DFT results

Calculations on the reaction OH* + BuSH → SBu* + H2O (BuSH = butanethiol) on hydroxylated m-HfO2(-111) (2.3 terminal OH/nm², 2.3 bridging OH/nm²) (A = 1.31 nm² per cell) with HSE06-D3(BJ)//r2SCAN+rVV10 (remark: not checked against measurements) yield an energy change of reaction from isolated reactants to adsorbed products of -1.30 eV, a reaction energy including product desorption, relative to the separated reactants of -0.33 eV and a byproduct desorption energy, E_des of 0.97 eV.